- Ti2CN in I41/amd, O trapped at a vacancy of C: r2SCAN meta-GGA (remark: not checked against measurements; the lowest interstitial has a host atom off its site, which may take a high barrier to reach; in the undisturbed crystal it would dissolve less, bind to vacancies much more strongly and perhaps move faster; the lone vacancy reconstructs, with one N atom moved from its own site to a site of C) log10 of the vacancy concentration per host atom required to trap 50% of the O at 100 °C -76.1, log10 of the vacancy concentration per host atom required to trap 50% of the O at 400 °C -42.1, log10 of the vacancy concentration per host atom required to trap 50% of the O at 800 °C -26.3